## tetragonal LiBa₄CuC₂O₁₀ in I-42m, no. 121
HSE results
enthalpy of formation: -2.17 eV/atom

## tetragonal YScGe in P4/nmm, no. 129
vdW-DF3-opt2 results
enthalpy of formation: -0.78 eV/atom

## rhombohedral MnWF₆ in R-3, no. 148
LDA results
remark: doubtful: it includes the strain energy of another functional's geometry
enthalpy of formation: -2.47 eV/atom

## LiBa2NS in P4/mmm
HSE results
remark: doubtful: it includes the strain energy of another functional's geometry
enthalpy of formation: -1.09 eV/atom

## tetragonal Sc₂CoAg in P4/mmm, no. 123
HSE results
enthalpy of formation: -0.43 eV/atom

## cubic BaPdF₆ in Fm-3m, no. 225
HSE results
enthalpy of formation: -2.44 eV/atom

## orthorhombic SnSi₂C₃ in Imm2, no. 44
RPA@r²SCAN results
enthalpy of formation: 0.03 eV/atom

## orthorhombic Mg₂PAs₃ in Cmc2₁, no. 36
HSE results
enthalpy of formation: -0.32 eV/atom

## Ni6BiSb in Cmmm
GGA-PBEsol results
enthalpy of formation: 0.00 eV/atom

## rhombohedral Sc₂GaP in R-3m, no. 166
LDA results
remark: doubtful: it includes the strain energy of another functional's geometry
enthalpy of formation: -1.00 eV/atom

## Ca2Mg3Pd2 in C2/m
r²SCAN results
enthalpy of formation: -0.52 eV/atom

## Sr4SSe3 in Pmmm
MACE-MPA-0 (machine-learned potential) results
enthalpy of formation: -2.09 eV/atom

## monoclinic RuGe₂ in C2/m, no. 12
LDA results
enthalpy of formation: -0.27 eV/atom

## Ag2B2TeS2Se in C2
LDA+SOC results
remark: doubtful: it includes the strain energy of another functional's geometry
enthalpy of formation: -0.11 eV/atom

## monoclinic Na₂LaBiS₄ in P2/m, no. 10
r²SCAN results
enthalpy of formation: -1.52 eV/atom

## trigonal K₂PbCl₆ in P-3m1, no. 164
r²SCAN+rVV10 results
enthalpy of formation: -1.55 eV/atom